We ran HISS on the O-site N dopant in amorphous InGaZnO (In/Ga/Zn = 2/1/3) (mean over sites) (remark: a learned potential made the glass; not checked against measurements, and a related check on crystals missed; a single hole may be bound too weakly) and found that its effective correlation energy U is 0.22 eV.
When the (314) twin boundary in WSi₂ with the C11b structure is calculated with r2SCAN meta-GGA, the shortest Si-Si distance is 2.26 Å, the shortest Si-W distance is 2.45 Å and the shortest W-W distance is 2.96 Å.
When a free-standing (001) slab of polar orthorhombic (Pca21) Hf₀.₅Zr₀.₅O₂ with 6 cation layers (polar axis c, Hf and Zr in alternate planes, 1×2 cell, with 2 × (OH⁻ added on the positive face and H⁺ added on the negative face), doped with 2 Y for Hf and 1 O vacancy per 53 Å² cell, dopants in the outermost cation layer at the polarization's positive face) is calculated with r2SCAN+rVV10 (remark: not checked against measurements; includes a lasting rearrangement of the host), the solution energy (taking up bixbyite Y2O3 and giving off monoclinic HfO2) is -0.292 eV per Y.
When the Wulff shape of polar orthorhombic (Pca21) ZrO2 (polar axis c, with water at a chemical potential of -1.5 eV from a free molecule's energy at 0 K, built from the faces (001), (010), (011), (100), (101), (110), (111)) is calculated with r2SCAN+rVV10 (remark: not checked against measurements), the area share of the (111) faces is 53 %, the area share of the (100) faces is 11 %, the area share of the (010) faces is 5 %, the area share of the (001) faces is 8 %, the area share of the (110) faces is 13 % and the area share of the (011) faces is 5 %.
When the Si-N cleavage reaction in the SiN_x wet etch by aqueous HF (model cluster Si(NHSiH₃)₂(NH₂)-NH₂) (3 further explicit waters, etchant at 1 mol/L, associative path) is calculated with r2SCAN-D4/SMD//B3LYP-D4 (remark: this method missed its lab check), the Gibbs energy of the reactant complex relative to the separated reactants (25 °C) is -6.5 kJ/mol, the Gibbs energy of the first transition state relative to the separated reactants (Si-F forms, 25 °C) is 11.2 kJ/mol, the Gibbs energy of the first intermediate relative to the separated reactants (adduct, 25 °C) is -49.9 kJ/mol, the Gibbs energy of the second intermediate relative to the separated reactants (adduct, 25 °C) is -50.2 kJ/mol, the Gibbs energy of the second transition state relative to the separated reactants (Si-N breaks, 25 °C) is -25.9 kJ/mol and the Gibbs energy of the product complex relative to the separated reactants (25 °C) is -95.7 kJ/mol.
We ran a collision-limit estimate on CCSD(T)//PBE0-D3(BJ) on the gas-phase reaction VCl3(OEt) → VCl3 + OEt (remark: not checked against measurements; the program warned about an electronic state) and found that its log10 of an upper bound on the high-pressure rate constant in s⁻¹ (200 °C) is -19.5, its log10 of an upper bound on the high-pressure rate constant in s⁻¹ (300 °C) is -12.7 and its log10 of an upper bound on the high-pressure rate constant in s⁻¹ (400 °C) is -7.9.
We ran DD-PBE0 on a V_O filled by two H in amorphous In-Zn-O, In:Zn = 1:5 (mean over sites) (remark: a learned potential made the glass; not checked against measurements) and found that its reaction energy per H of filling the vacancy from H2 gas (negative if favourable) (charge 0 when empty and 0 when filled, Fermi level at the conduction band minimum) is -0.01 eV and its reaction energy per H of filling the vacancy from H2 gas (negative if favourable) (charge +2 when empty and 0 when filled, Fermi level at the conduction band minimum) is -0.18 eV.
We ran r2SCAN+rVV10 on tetragonal (P42/nmc) HfO2 with Al on 6.25% of the cation sites and compensating vacancies on 1.56% of the O sites (clamped to the polar phase's (111) plane at -1% biaxial strain, in its own lowest orientation, one quasi-random Hf30Al2O63 cell) (remark: the tetragonal cell is distorted, and is tetragonal only on average) and found that its density is 10.124 g/cm³ and its effective polar phonon frequency is 265 cm-1.
We ran r2SCAN meta-GGA on chlorine incorporated in place of oxygen in an amorphous In-Zn-O network (In-to-Zn ratio of 5 to 1) (at an O site originally bonded to In at 2.04 Å, In at 2.11 Å, In at 2.15 Å, Fermi level at the conduction band minimum, against ½Cl2 and ½O2) (remark: a learned potential made the glass; not checked against measurements; one site in one model) and found that its formation energy (charge +1) is 0.72 eV.
We ran ωB97M-V/SMD//B3LYP-D4 on the aqueous Si–O cleavage reaction between NH₂OH (reacting at its O site) and Si(OSiH₃)₂(OH)-OSiH₃ (a molecular model of SiO₂) (3 further explicit waters, etchant at 1 mol/L, associative path) (remark: this method missed its lab check) and found that its electronic energy of the reactant complex relative to the separated reactants is -36.3 kJ/mol, its electronic energy of the first transition state relative to the separated reactants (Si-O forms) is -31.2 kJ/mol, its electronic energy of the first intermediate relative to the separated reactants (adduct) is -43.2 kJ/mol, its electronic energy of the second transition state relative to the separated reactants (H transfer) is 14.1 kJ/mol, its electronic energy of the second intermediate relative to the separated reactants (adduct) is 11.5 kJ/mol and its electronic energy of the third transition state relative to the separated reactants (Si-O breaks) is 19.5 kJ/mol.
When the aqueous cleavage of the Si-O bond of Si(OSiH3)(OH)2-OH (a cluster model of SiO2) by F⁻ (3 further explicit waters, etchant at 1 mol/L, associative path) is calculated with ωB97M-V/SMD//B3LYP-D4 (remark: this method missed its lab check), the gas-phase electronic part of the Gibbs energy barrier at 25 °C is -67.6 kJ/mol, the continuum solvation part of the Gibbs energy barrier at 25 °C is 67.1 kJ/mol, the zero-point part of the Gibbs energy barrier at 25 °C is 12.7 kJ/mol, the thermal enthalpy part of the Gibbs energy barrier at 25 °C is -9.0 kJ/mol and the entropic (-TΔS) part of the Gibbs energy barrier at 25 °C is 75.2 kJ/mol.
When the reaction Si-O + NH3 → Si-NH2 + H-O of one molecule with one Si-O bond in amorphous SiO₂ (OH/Si = 1/6, modeled as Si₃₆O₇₅H₆) (at one 1.61 Å bond picked as typical, with the attacked Si bonded to 4 O, and the leaving O to 2 Si at an angle of 134° to the bond, with the molecule beside it, before it reacts) is calculated with r2SCAN+rVV10 (remark: the glass is a bond-switching model), the Bader charge of the attacked Si is 3.27 e, the Bader charge of the leaving O is -1.63 e, the Bader charge of the molecule's N is -1.21 e and the Bader charge of the transferred H is 0.39 e.
When the reaction Si-O + HF → Si-F + H-O of one molecule with one Si-O bond in vitreous Si₂N₂O (at one 1.64 Å bond picked as typical, with the attacked Si bonded to 1 O and 3 N, and the leaving O to 2 Si at an angle of 122° to the bond) is calculated with r2SCAN+rVV10 (remark: a learned potential made the glass; other bonds change too; the highest of 2 saddles; the attacked bond doesn't fully break; a higher saddle may lie on the way), the zero-point correction to the transition-state energy (relative to the free gas and the empty glass) is 0.08 eV.
We ran B2GP-PLYP-D3(BJ)//ωB97X-D3(BJ) on gaseous TiCl3(NC4H8) (name: trichloro(pyrrolidino)titanium) (remark: not checked against measurements) and found that its vertical ionization energy is 9.17 eV, its vertical electron affinity is 1.23 eV, its adiabatic electron affinity is 1.81 eV and its anion vertical detachment energy is 2.21 eV.
We ran r2SCAN+rVV10 on a short-circuited ZrN(111)/HfO₂(001)/ZrN(111) capacitor with a polar Pca2_1 film and Zr-terminated electrodes (8 cation planes thick, rock-salt ZrN strained to fit the film, abrupt single-domain model, polarization counted from cubic fluorite, at the interface that the polarization points toward) (remark: not checked against measurements; the electrode is strained by up to 6.9%; the film reconstructed here) and found that its distance from the film's outermost cations to the electrode's first plane is 2.69 Å, its buckling of the electrode's first plane is 0.29 Å, its Bader charge of the nearer half of the electrode is 6.55 e/nm², its mean Bader charge of the film's outermost O is -1.40 e and its greatest height of the film's O beyond its outermost cations is 1.43 Å.
When Cp adsorbed on Si-terminated MnP-type RhSi(011) (axes b < a < c) is calculated with RPBE//rev-vdW-DF2 (remark: the same calculation in rev-vdW-DF2 missed its lab check), the formation energy (against CH4(g) and H2(g)) is 6.45 eV.
We ran harmonic transition-state theory on r2SCAN+rVV10//rev-vdW-DF2 on the reaction Si(CH3)(OCH(CH2N(CH3)2)(CH3))* → SiOCH(CH2N(CH3)2)(CH3)* + CH3* on Ni(111) (remark: the same calculation in rev-vdW-DF2 missed its lab check on barriers) and found that its log10 of the forward rate constant in s⁻¹ (200 °C) is 1.5, its log10 of the forward rate constant in s⁻¹ (300 °C) is 3.5, its log10 of the forward rate constant in s⁻¹ (400 °C) is 4.9 and its log10 of the backward rate constant in s⁻¹ (300 °C, per site at unit coverages) is 5.4.
We ran rev-vdW-DF2//r2SCAN+rVV10 on the reaction H* + H* → H2(g) (recombinative desorption) at neighbouring atoms of two dimers in one row (Ge-H and Si-H) on otherwise clean germanium (001)-(2×1) surface (2.56 nm² cell) (remark: not checked against measurements) and found that its reaction energy (to the separated products) is 1.01 eV and its reaction energy (to the adsorbed products, before desorption) is 1.10 eV.
We ran HSE06 hybrid DFT on interstitial F next to interstitial H in α-quartz SiO2 (P3221) (in its lowest form at each charge) (remark: not checked against measurements) and found that its change in formation energy at a hydrostatic volume change of -1.5% (charge 0) is 97 meV, its change in formation energy at a hydrostatic volume change of +1.5% (charge 0) is -90 meV, its change in formation energy at -2% biaxial strain in the (001) plane (charge 0) is 266 meV, its change in formation energy at +2% biaxial strain in the (001) plane (charge 0) is -213 meV, its change in formation energy at -1% strain under uniaxial stress along [100] in the most favourable orientation (charge 0) is 36 meV and its change in formation energy at +1% strain under uniaxial stress along [100] in the most favourable orientation (charge 0) is -85 meV.
When Be on Cu's site in Cu2O (Pn-3m) is calculated with HSE06 hybrid DFT (remark: this method missed its lab check on levels), the zero phonon line (hole capture at charge 0) is 1.66 eV, the relaxation energy (hole capture at charge 0) is 0.25 eV, the mean phonon energy (hole capture at charge 0) is 54 meV, the classical barrier to nonradiative capture (hole capture at charge 0) is 2.00 eV, the emission peak if radiative (hole capture at charge 0) is 1.41 eV and the emission width at 300 K (hole capture at charge 0) is 0.31 eV.
We ran rev-vdW-DF2 on Zr(N(CH3)2)3 adsorbed on Si-terminated ZrSi2(021) (axes c < a < b) and found that its shortest bond from adsorbate Zr to surface Si is 2.80 Å, its shortest bond from adsorbate Zr to surface Zr is 3.20 Å, its shortest bond from adsorbate N to surface Si is 1.89 Å, its longest Zr-N bond length within the adsorbate is 2.40 Å and its longest C-N bond length within the adsorbate is 1.48 Å.
When As_Ga in cubic gallium monophosphide (charge +2, no free-carrier scattering, 1e20 defects/cm³) is calculated with PBEsol (partly with r2SCAN force constants) + T-matrix and Boltzmann transport (remark: the same calculation in r2SCAN missed its lab check on dopants that give free carriers; the defect's scattering is probably a little low), the lattice thermal conductivity at 300 K (free paths limited by boundaries to 20 nm) is 7.03 W/(m K), the lattice thermal conductivity at 300 K (free paths limited by boundaries to 100 nm) is 17.3 W/(m K) and the lattice thermal conductivity at 300 K (free paths limited by boundaries to 1000 nm) is 42.1 W/(m K).
We ran r2SCAN meta-GGA on an In atom (bonded to 5 O and 1 H; to 6 O without the defect; 2.18 Å from the defect) at an O vacancy holding two H (charge +2; as one H on metal and a hydroxyl; the missing O was bonded to 3 In and 1 Zn; nearest metals In at 2.0 Å, In at 2.3 Å, In at 2.4 Å, Zn at 2.4 Å and Zn at 3.0 Å) in amorphous-phase InGaZnO₄ (remark: not checked against measurements; a learned potential made the glass; without the cell's charged background, about 0.2 eV higher per unit of positive charge; with the core hole its sign may differ) and found that its initial-state In 1s binding-energy shift (relative to its element's mean in the defect-free film) is 0.18 eV and its initial-state In 1s binding-energy shift (relative to the same atom without the defect) is 0.50 eV.
When Zn_Al in 2H-aluminium nitride (charge -1) is calculated with r2SCAN meta-GGA, the displacement of Zn from the lattice site is 0.02 Å.
When Moᵢ in diamond cubic elemental silicon (Fd3̄m, cubic) (charge +1, spin 1/2, about C3v symmetry, nucleus: Mo with 10 Si at 2.43 to 2.80 Å, part of the defect and with the most spin) is calculated with r2SCAN on HSE06 geometries (remark: sensitive to the k-mesh), the net spin on the atom (in its Voronoi cell) is 0.315 electrons.
When a Si dangling bond (backed by three Si, a centre of the Pb family) near the interface of Si₄O₅N₂ layer on Si(001) (0.9 Å into the Si from interface 1, total charge -1, reaction: Si-H + H in a bond of the channel → bare Si + H2) is calculated with HISS + transition-state theory with a kT/h prefactor (remark: one path at one site in one model; the bonds that change differ from those named; the same calculation in HSE06 missed its lab check), the log10 of the zero-point-corrected forward rate per second (at 125 °C) is 3.3, the log10 of the zero-point-corrected forward rate per second (at 400 °C) is 7.5, the log10 of the zero-point-corrected reverse rate per second (at 125 °C) is 9.6 and the log10 of the zero-point-corrected reverse rate per second (at 400 °C) is 11.2.
When the reaction Ru(dmbd)(CO)3 → Ru(CO)3* + dmbd* (Ru(dmbd)(CO)3 = tricarbonyl(2,3-dimethylbutadiene)ruthenium) at a full inhibitor layer of butylphosphonic acid (bound by BuPO3H2 → PC4H10O3* + ½ H2; 5.6 per nm²) on bare TiN(100) surface (1.78 nm² cell, gas at 10 Pa) is calculated with transition-state theory on r2SCAN+rVV10 (remark: not checked against measurements; a structure isn't fully relaxed; a surface atom is drawn up, over an unknown barrier; from a constrained structure, not a true saddle; its electronic state is in doubt; the inhibitors move aside, over an unknown barrier; with estimated vibrations), the log10 of the prefactor of the reaction from the adsorbed state in s⁻¹ (250 °C) is 11.1 and the log10 of the rate constant of the reaction from the adsorbed state in s⁻¹ (250 °C) is -80.1.
When Li on C's site in C (Fd-3m) (in its lowest form at each charge) is calculated with HSE06 hybrid DFT, the change in formation energy at a hydrostatic volume change of -1.5% (charge -1, Fermi level at the valence band top) is 240 meV, the change in formation energy at a hydrostatic volume change of +1.5% (charge -1, Fermi level at the valence band top) is -242 meV, the change in formation energy at -2% biaxial strain in the (001) plane in the most favourable orientation (charge -1, Fermi level at the valence band top) is 220 meV, the change in formation energy at +2% biaxial strain in the (001) plane in the most favourable orientation (charge -1, Fermi level at the valence band top) is -937 meV, the change in formation energy at -1% strain under uniaxial stress along [110] in the most favourable orientation (charge -1, Fermi level at the valence band top) is 28 meV and the change in formation energy at +1% strain under uniaxial stress along [110] in the most favourable orientation (charge -1, Fermi level at the valence band top) is -294 meV.
We ran rev-vdW-DF2 on the band of the antisymmetric N-H stretch of NH2 bonded to two Mo (one mode per cell) at the reacting site after the step NH3 → NH2* + H* (NH3 dissociates at a bond to H) on clean Mo(110) (1.1 nm² cell) (remark: the product may have lower forms) and found that its mean length of the stretching bonds is 1.026 Å.
When a surface O atom (bonded to 3 Al; 2.3 Å below the surface's top heavy atom) of a-Al₂O₃ with F coverage of 7.2 nm⁻² is calculated with r2SCAN on r2SCAN+rVV10 geometries (remark: one small patch, and a learned potential made the glass; the surface is metastable, as it has a lower form), the Bader charge of O (ground state) is -1.66 e and the Bader charge of O (with the core hole, counting its charge) is -0.93 e.
We ran rev-vdW-DF2 on CH₃C(N)NC(a) → CH₃CN(a) + CN(a), CoAl(110), Al/Co termination (remark: this method missed its lab check; the program warned about an electronic state) and found that its activation barrier from the adsorbed reactant is 0.85 eV.
When gaseous ZrPhCl3 (name: trichloro(phenyl)zirconium) is calculated with ωB97M-V//ωB97X-D3(BJ) (remark: not checked against measurements), the vertical ionization energy is 9.44 eV, the adiabatic ionization energy is 8.91 eV, the vertical electron affinity is 1.08 eV, the adiabatic electron affinity is 1.48 eV and the anion vertical detachment energy is 1.90 eV.